insertion of SiHF into the H3Si–PH2 bond / MP2 (PySCF) / complex binding energy: 54.60 kJ/mol / ΔE‡ for insertion: 2.10 kJ/mol
σ-bond insertion of AlCl into H3Sn–Cl / CCSD(T) at the basis limit / complex binding energy: 20.92 kJ/mol / ΔE‡ for insertion: 20.13 kJ/mol / reaction energy ΔE: -174.33 kJ/mol
insertion of AlF into the H3SiH2Si–OH bond / CCSD(T) (PySCF, jul-cc-pV(D+d)Z) / complex binding energy: 33.32 kJ/mol / ΔE‡ for insertion: 39.56 kJ/mol / reaction energy ΔE: -118.66 kJ/mol
the insertion of Al(OH) into H3Si-NH2 / OrbMol (a learned potential, on PBE0 structures) / complex binding energy: 27.39 kJ/mol / ΔE‡ for insertion: 75.34 kJ/mol / reaction energy ΔE: -107.42 kJ/mol
σ-bond insertion of In(CH3) into H3Si–Cl / CCSD(T) at the basis limit / complex binding energy: 12.90 kJ/mol / ΔE‡ for insertion: 62.29 kJ/mol / reaction energy ΔE: -65.72 kJ/mol
insertion of SiF2 into the H3Si–PH2 bond / HSE06 (PySCF) / complex binding energy: 21.28 kJ/mol / ΔE‡ for insertion: 66.15 kJ/mol / reaction energy ΔE: -133.63 kJ/mol
insertion of AlH into the H3Ge–OH bond / CCSD(T) (Psi4, jul-cc-pV(D+d)Z) / complex binding energy: 45.68 kJ/mol / ΔE‡ for insertion: -12.69 kJ/mol / reaction energy ΔE: -235.09 kJ/mol
σ-bond insertion of Al(OH) into H3Si–F / MP2 (Psi4) / complex binding energy: 8.72 kJ/mol / ΔE‡ for insertion: 67.20 kJ/mol / reaction energy ΔE: -129.97 kJ/mol
the insertion of AlCl into H3Si-AsH2 / OrbMol (a learned potential, on PBE0 structures) / complex binding energy: 15.36 kJ/mol / reaction energy ΔE: -85.93 kJ/mol
σ-bond insertion of SiCl(NH2) into H3Si–I / ωB97M-V (Psi4, basis: jun-cc-pV(Q+d)Z) / complex binding energy: 12.83 kJ/mol / ΔE‡ for insertion: 56.14 kJ/mol / reaction energy ΔE: -113.48 kJ/mol
σ-bond insertion of AlCl into H3Si–I / OrbMol (a learned potential, on PBE0 structures) / complex binding energy: 17.17 kJ/mol / reaction energy ΔE: -123.80 kJ/mol